First-principles data

1. ZrTaN2 (P63/mmc): r2SCAN meta-GGA density ρ 11.09 g/cm3, E_compound − E_competing phases 138 meV per atom, cohesive energy 7.32 eV atom⁻¹, density of states at the Fermi energy 0.45 per eV per atom
2. tetragonal CsFe₂F₇ (P4/mmm): r2SCAN+U density ρ 3.96 g/cm3, E_compound − E_competing phases 5 meV per atom
3. BiTaO4 (I41/amd): r2SCAN meta-GGA density ρ 7.98 g/cm3, E_compound − E_competing phases 185 meV per atom, cohesive energy 5.81 eV atom⁻¹ [experimental value: BiTaO4 (phase not stated): density 9.149 g/cm³ (from XRD lattice parameters)]
4. cubic Ba₂SnTcO₆ (Fm-3m): r2SCAN meta-GGA density ρ 7.12 g/cm3, E_compound − E_competing phases 36 meV per atom, cohesive energy 5.47 eV atom⁻¹
5. Zn3FeTe4 (P-4m2): r2SCAN meta-GGA density ρ 5.56 g/cm3, E_compound − E_competing phases 45 meV per atom, cohesive energy 2.68 eV atom⁻¹
6. LuBO3 (P212121): DFT (PBE) density ρ 7.67 g/cm3, E_compound − E_competing phases 98 meV per atom, cohesive energy 6.92 eV atom⁻¹ [experimental value: LuBO3 (phase not stated): density 6.9 g/cm³]
7. tetragonal AlGe₂ (P4₂/ncm): r2SCAN meta-GGA density ρ 4.05 g/cm3, cohesive energy 3.59 eV atom⁻¹, density of states at the Fermi energy 0.343 per eV per atom
8. tetragonal Th₂ScH₆ (I4/mmm): r2SCAN+rVV10 density ρ 7.91 g/cm3, E_compound − E_competing phases 19 meV per atom, cohesive energy 4.08 eV atom⁻¹, density of states at the Fermi energy 0.22 per eV per atom